{"compound": "monoclinic RbV3O6", "space_group": "P2_1/c", "method": "r2SCAN+U", "remark": "the magnetic order is undecided", "net spin moment [μB/atom]": 0.4}
{"compound": "rhombohedral CrVO3", "space_group": "R3c", "method": "r2SCAN+rVV10", "remark": "the magnetic order is undecided", "max. atomic moment [μB]": 2.30, "saturation magnetization [T]": 0.24, "magnitude of the spin polarization at the Fermi level [%]": 100, "lowest energy among non-FM spin configurations, referenced to FM [meV per magnetic atom]": -61}
{"compound": "monoclinic Rb3CrO4", "space_group": "P2_1", "method": "r2SCAN+U", "crystallographic density Dx [g/cm^3]": 3.87, "signed distance to the hull of all other phases (positive above) [meV per atom]": 16}
{"compound": "ScFeInAl4", "space_group": "P4/mmm", "method": "r2SCAN", "max. atomic moment [μB]": 1.65, "saturation magnetization [T]": 0.00, "magnitude of the spin polarization at the Fermi level [%]": 0.0, "lowest energy among non-FM spin configurations, referenced to FM [meV per magnetic atom]": -112}
{"compound": "tetragonal LiCuMnS2", "space_group": "P-4m2", "method": "PBE", "max. atomic moment [μB]": 3.72, "saturation magnetization [T]": 0.00, "lowest energy among non-FM spin configurations, referenced to FM [meV per magnetic atom]": -241}
{"compound": "orthorhombic BaCaZr2O6", "space_group": "Pmc2_1", "method": "r2SCAN", "shear modulus [GPa]": 85.7, "Young's modulus (Y) [GPa]": 217}
{"compound": "tetragonal RbCuWS4", "space_group": "I-4", "method": "r2SCAN", "shear modulus [GPa]": 11, "Young's modulus (Y) [GPa]": 27}
{"compound": "orthorhombic Nd2Mn2CuGe4", "space_group": "C222", "method": "r2SCAN", "remark": "4f moments left out", "max. atomic moment [μB]": 3.72, "saturation magnetization [T]": 0.52, "magnitude of the spin polarization at the Fermi level [%]": 16, "lowest energy among non-FM spin configurations, referenced to FM [meV per magnetic atom]": 65.7}
{"compound": "tetragonal Ac5SbSe4", "space_group": "I4/mmm", "system": "element: F", "method": "r2SCAN+rVV10", "mean binding energy of fluorine in the interstices [eV per atom]": 5.78, "volumetric strain ΔV/V0 due to filling with F [%]": 6.2, "inserted F per f.u.": 4, "energy of the F-filled structure relative to competing phases [meV per atom]": 87, "average binding energy of inserted F [eV]": 5.78}
{"compound": "CsTaCl6", "space_group": "F-43m", "method": "r2SCAN+rVV10", "crystallographic density Dx [g/cm^3]": 3.38, "signed distance to the hull of all other phases (positive above) [meV per atom]": 31, "E_coh [eV per atom]": 4.02}
{"compound": "rhombohedral Nb4Ru3", "space_group": "R-3", "method": "PBE", "E_form [eV per atom]": -0.2}
{"compound": "monoclinic CoIBr", "space_group": "Cc", "method": "r2SCAN", "max. atomic moment [μB]": 2.42, "saturation magnetization [T]": 0.00, "lowest energy among non-FM spin configurations, referenced to FM [meV per magnetic atom]": -43}
{"compound": "NaGdZnS3", "space_group": "Cmcm", "method": "PBE", "average volume per atom [Å³ per atom]": 23}
{"compound": "trigonal Co8O9", "space_group": "P-31m", "method": "r2SCAN+U", "max. atomic moment [μB]": 2.53, "saturation magnetization [T]": 0.00, "lowest energy among non-FM spin configurations, referenced to FM [meV per magnetic atom]": -51}
{"compound": "monoclinic MnFeO2(OH)2", "space_group": "P2_1", "method": "r2SCAN+U", "current spin polarization along the optimal direction [%]": 0.0, "max. AM spin splitting [eV]": 0.00, "average altermagnetic spin splitting [eV]": 0.000, "altermagnetic (AM) stabilisation energy ΔE = min(E_non-AM) − min(EAM) [meV per magnetic atom]": -31.3}
{"compound": "tetragonal YIn", "space_group": "P4/mmm", "system": "spin-unpolarized", "method": "r2SCAN", "crystallographic density Dx [g/cm^3]": 6.41, "E_coh [eV per atom]": 3.87, "DOS at EF [per eV per atom]": 0.50}
{"compound": "Mn4Mo3O13", "space_group": "I-42m", "method": "PBE", "E_form [eV per atom]": -1.8}
{"compound": "monoclinic Ra2AcPaO6", "space_group": "C2/m", "method": "r2SCAN", "E_form [eV per atom]": -3.5}
{"compound": "rhombohedral YbMnS2", "space_group": "R-3m", "method": "r2SCAN", "theoretical band-gap energy [eV]": 0.0}
{"compound": "rhombohedral Fe3VO6", "space_group": "R-3", "system": "transition: Curie", "method": "r2SCAN+U fit to orders, Monte Carlo", "Curie temperature TC by total-energy mapping [K]": 692}
{"compound": "K2SO3", "space_group": "P-3m1", "method": "an optimally tuned hybrid (PBE-based)", "theoretical smallest vertical gap minus fundamental gap at the optimally tuned hybrid level [eV]": 0.18, "tuned short-range Fock exchange fraction α [%]": 40.1, "second central moment of the Wannier function used in the tuning procedure [Å²]": 2.77}
{"compound": "monoclinic LiScSi2O6", "space_group": "C2/c", "method": "r2SCAN", "r2SCAN high-frequency relative permittivity": 2.97}
{"compound": "monoclinic RhRuO4", "space_group": "P2_1/c", "method": "r2SCAN", "average volume per atom [Å³ per atom]": 10}
{"compound": "trigonal NiRhSe2", "space_group": "P-3m1", "method": "r2SCAN", "crystallographic density Dx [g/cm^3]": 8.04, "signed distance to the hull of all other phases (positive above) [meV per atom]": 117, "E_coh [eV per atom]": 4.09, "DOS at EF [per eV per atom]": 0.32}
{"compound": "rhombohedral V3SnGeSe2", "space_group": "R-3m", "method": "a learned potential, on a structure that the potential relaxed and DFT didn't", "MLIP-relaxed volume (no DFT relaxation) [Å³ per atom]": 17.40, "energy of formation ΔEf from a machine-learned interatomic potential at the geometry optimized with that potential rather than DFT [eV per atom]": -0.425, "MLIP energy above competing phases (MLIP-relaxed structure, no DFT relaxation) [meV per atom]": 172}
{"compound": "trigonal KVMoCl6", "space_group": "P3", "method": "r2SCAN+rVV10", "E_form [eV per atom]": -1.7}
{"compound": "rhombohedral Ni6Mn3Se4S4", "space_group": "R3m", "system": "spin-unpolarized", "method": "PBE", "shear modulus [GPa]": 54, "Young's modulus (Y) [GPa]": 140}
{"compound": "Hf6NiSb2", "space_group": "P-62m", "method": "r2SCAN", "shear modulus [GPa]": 77.6, "Young's modulus (Y) [GPa]": 195}
{"compound": "monoclinic Be9BO9N", "space_group": "Cm", "method": "r2SCAN", "crystallographic density Dx [g/cm^3]": 3.05, "signed distance to the hull of all other phases (positive above) [meV per atom]": 93, "E_coh [eV per atom]": 6.26}
{"compound": "hexagonal Ti6BeGa2", "space_group": "P-62m", "method": "r2SCAN", "average volume per atom [Å³ per atom]": 16}
{"compound": "orthorhombic KBa2Nb3O10", "space_group": "Amm2", "method": "HSE06", "theoretical band-gap energy [eV]": 2.9}
{"compound": "orthorhombic YAgMnBr6", "space_group": "Pnn2", "method": "r2SCAN+U+rVV10", "average volume per atom [Å³ per atom]": 29}